First-principles data

Compound, Symmetry, System, Method, Remark, ΔE relative to the P3m1 configuration [meV per atom]
ordered MoS0.5Se1.5, "P-6m2, #187", -, r2SCAN+D3(BJ)-ATM, -, 0.908
Cs1 F6 Rb1 Sn1, "P-3m1, #164", P-3m1 order with 100% unlike pairs, MS2, doubtful: it includes the strain energy of another functional's geometry, -0.007
Al2 C2 Hf3 Ti1, "P-3m1, #164", P-3m1 order with 17% unlike pairs, PBE, doubtful: it includes the strain energy of another functional's geometry, 0.077
In1 N3 Sc1 Y1, "P-3m1, #164", P-3m1 order with 0% unlike pairs, PBEsol, -, -8.473